DFT results

Q: What does r2SCAN-D4//ωB97X-D3(BJ) (ωB97X-V for some structures) give for the gas-phase ligand-exchange reaction MoHCl4 + SiH4 → MoH2Cl3 + SiH3Cl (remark: not checked against measurements)?
A: The 298 K activation enthalpy for the doublet channel measured from the separated-reactant asymptote is 42.6 kJ/mol.

Task: estimate the LAK on r2SCAN geometries result for an O atom (bonded to 4 Zn; 3.86 Å from the defect) at an O vacancy holding one H (charge +1; as H on metal; the missing O was bonded to 1 In, 1 Ga and 2 Zn; nearest metals Zn at 1.8 Å, Zn at 1.9 Å, In at 2.2 Å, Ga at 2.3 Å and Zn at 3.4 Å) in a-In–Ga–Zn–O with cation ratio In:Ga:Zn = 2:1:3 (remark: such values missed their lab check; a learned potential made the glass).
Answer: ¹⁷O quadrupolar coupling constant C_Q 3.91 MHz